Computed values

Th5BS4 (I4/m) by DFT (r2SCAN) -> density of states at the Fermi energy including spin-orbit interaction 0.50 per eV per atom
BaLaGa (P4/nmm) by DFT (r2SCAN) -> G-modulus 13.3 GPa, E-modulus 34.0 GPa, Poisson's ratio ν 0.27, calculated density 5.21 g cm⁻³, bulk modulus of elasticity 24.2 GPa, A_U 0.53
SrLaAgAu (Amm2) by DFT (r2SCAN) -> 11 component of the elastic stiffness tensor in Voigt notation 72.7 GPa, 12 component of the elastic stiffness tensor in Voigt notation 42.4 GPa, 13 component of the elastic stiffness tensor in Voigt notation 42.4 GPa, 22 component of the elastic stiffness tensor in Voigt notation 62.0 GPa, 23 component of the elastic stiffness tensor in Voigt notation 32.7 GPa, 33 component of the elastic stiffness tensor in Voigt notation 63.3 GPa
HfAu3 (I4/mmm) by DFT (r2SCAN) -> D(E_F) 0.43 per eV per atom